Crystal & Space group & System & Method & Volume [Å³ per atom] \\
\hline
monoclinic TiTaSiGe & Cm, no. 8 & - & PBE & 16.0 \\
rock-salt HfC & Fm-3m & -0.5% biaxial strain in the (001) plane & PBEsol & 12.1 \\
tetragonal ordered Rb$_{0.5}$Na$_{0.5}$MgF$_{3}$ & P4/mmm, no. 123 & - & PET-MAD-S 1.6 (machine-learned potential) & 12.5 \\
orthorhombic ordered SnS$_{0.5}$Se$_{0.5}$ & Pmn2$_{1}$, no. 31 & P = 2 GPa & LDA & 23.3 \\